Simulation summary

- 2H-AlN, vanadium-on-Al substitution, ground-state configuration in each charge state: DD-r2SCAN (remark: not checked against measurements) relaxation volume (charge 0) 3.7 Å³, slope of the formation energy with tensile biaxial strain in the (001) plane (charge 0) -109 meV/%, slope of the formation energy with tensile strain under uniaxial stress along [100] (charge 0) -39 meV/%